Simulation summary

[r2SCAN+rVV10 with HSE06 band edges] PdSe2(001)/NdS2(100) heterointerface (remark: 4f levels left out): conduction band lineup (PdSe2 measured from NdS2) = 0.24 eV
[r2SCAN+rVV10 with HSE06 band edges] Bi2O2Se(101)/HgCdO2(010) heterointerface (remark: this method missed its lab check): conduction band lineup (Bi2O2Se measured from HgCdO2) = 0.29 eV
[r2SCAN+rVV10 with HSE06 band edges] hexagonal MoTe2(0001)/PbCl2(101) heterointerface (remark: this method missed its lab check): conduction band lineup (MoTe2 measured from PbCl2) = -0.64 eV
[r2SCAN+rVV10 with HSE06 band edges] Bi2Al4O9(001)/Bi2Se3O10(100) heterointerface (remark: this method missed its lab check): conduction band lineup (Bi2Al4O9 measured from Bi2Se3O10) = 0.29 eV
[r2SCAN+rVV10 with HSE06 band edges] SrMg2Bi2(0001)/BiTaO4(010) heterointerface (remark: this method missed its lab check): conduction band lineup (SrMg2Bi2 measured from BiTaO4) = -0.33 eV
[r2SCAN+rVV10 with HSE06 band edges] PdSe2(001)/LaOS(201) heterointerface: conduction band lineup (PdSe2 measured from LaOS) = -1.97 eV
[r2SCAN+rVV10 with HSE06 band edges] Si(100)/BiOF(001) heterointerface (remark: this method missed its lab check): conduction band lineup (Si measured from BiOF) = 0.84 eV
[r2SCAN+rVV10 with HSE06 band edges] Fm-3m Rb2PbCl6(111) on R-3m GeSb2Te4(0001) (remark: this method missed its lab check): conduction band lineup (Rb2PbCl6 measured from GeSb2Te4) = -0.21 eV
[HSE06] CuGaSe2(110)/SiGe(110) heterointerface (remark: not checked against measurements): conduction band lineup (CuGaSe2 measured from SiGe) = -0.34 eV
[r2SCAN+rVV10 with HSE06 band edges] Cmc21 Bi2SiO5(100) on F-43m AlAs(110) (remark: this method missed its lab check): conduction band lineup (Bi2SiO5 measured from AlAs) = -0.66 eV
[r2SCAN+rVV10 with HSE06 band edges] hexagonal CdSe(10-10)/PbS(111) heterointerface (remark: this method missed its lab check): conduction band lineup (CdSe measured from PbS) = 0.00 eV
[r2SCAN+rVV10 with dielectric-dependent hybrid r2SCAN band edges] CuAlSe2(110)/SiGe(110) heterointerface (remark: not checked against measurements): conduction band lineup (CuAlSe2 measured from SiGe) = 0.40 eV